First-principles data

1. K$_2$SeCl$_8$ [C2/m, no. 12]: r2SCAN+rVV10 shifted to the HSE06 gap refractive index at 589 nm (along b) 2.03, refractive index at 589 nm (at 5° from c) 2.04, refractive index at 589 nm (nearly perpendicular to the bc plane) 2.42
2. Ag2Sc2ZrS6 [P-31m]: r2SCAN shifted to the HSE06 gap refractive index at 589 nm (across c) 3.51, refractive index at 589 nm (along c) 3.76
3. Tl$_2$DyHoSe$_4$ [P2/m, no. 10]: r2SCAN+rVV10 shifted to the HSE06 gap refractive index at 589 nm (along b) 2.93, refractive index at 589 nm (along a) 2.93, refractive index at 589 nm (perpendicular to the ab plane) 3.06
4. HgTcF$_6$ [C2/m, no. 12]: r2SCAN+rVV10 shifted to the HSE06 gap refractive index at 589 nm (along b) 1.67, refractive index at 589 nm (at 31° from c) 1.79, refractive index at 589 nm (at 41° from a) 1.87
5. C$_7$H$_{14}$O$_6$ [C2, no. 5]: r2SCAN+rVV10 shifted to the HSE06 gap refractive index at 589 nm (at 25° from c) 1.57, refractive index at 589 nm (along b) 1.58, refractive index at 589 nm (at 36° from a) 1.60
6. NaCo2CrF8 [No. 65]: r2SCAN+U shifted to the HSE06 gap refractive index at 589 nm (along a) 1.55, refractive index at 589 nm (along b) 1.53, refractive index at 589 nm (along c) 1.56
7. MgInGaTe4 [I-4]: r2SCAN+rVV10 shifted to the HSE06 gap refractive index at 589 nm (across c) 3.30, refractive index at 589 nm (along c) 3.25
8. Gd2TeS2 [P-3m1]: r2SCAN+rVV10 shifted to the HSE06 gap refractive index at 589 nm (across c) 2.91, refractive index at 589 nm (along c) 2.86
9. GeIrTe [P2$_1$/c, no. 14]: r2SCAN shifted to the HSE06 gap refractive index at 589 nm (at 31° from c) 4.70, refractive index at 589 nm (at 56° from a) 4.81, refractive index at 589 nm (along b) 5.41
10. HoCuW$_2$O$_8$ [P2/c, no. 13]: r2SCAN shifted to the HSE06 gap refractive index at 589 nm (along b) 2.50, refractive index at 589 nm (at 34° from a) 2.71, refractive index at 589 nm (at 11° from c) 3.05
11. SrNiCoF$_6$ [P$\bar{3}$1c, no. 163]: r2SCAN+U shifted to the HSE06 gap refractive index at 589 nm (across c) 1.49, refractive index at 589 nm (along c) 1.48
12. RbHIF$_7$ [P$\bar{1}$, no. 2]: r2SCAN shifted to the HSE06 gap refractive index at 589 nm (at 57° from c) 1.53, refractive index at 589 nm (at 35° from a) 1.57, refractive index at 589 nm (at 20° from b) 1.61
13. Ac$_2$CdMnO$_6$ [C2/m, no. 12]: r2SCAN+U shifted to the HSE06 gap refractive index at 589 nm (at 19° from b) 2.34, refractive index at 589 nm (at 33° from a) 2.35, refractive index at 589 nm (at 7° from c) 2.38
14. Li$_3$Sr$_3$La$_5$O$_{12}$ [Pm, no. 6]: r2SCAN shifted to the HSE06 gap refractive index at 589 nm (at 10° from a) 1.99, refractive index at 589 nm (at 10° from c) 2.01, refractive index at 589 nm (along b) 2.03
15. Sc$_3$WO$_7$ [C222$_1$, no. 20]: r2SCAN+U shifted to the HSE06 gap refractive index at 589 nm (along a) 2.40, refractive index at 589 nm (along b) 2.42, refractive index at 589 nm (along c) 2.29
16. CaMg$_{14}$ZnO$_{16}$ [P4/mmm, no. 123]: r2SCAN shifted to the HSE06 gap refractive index at 589 nm (across c) 1.74, refractive index at 589 nm (along c) 1.75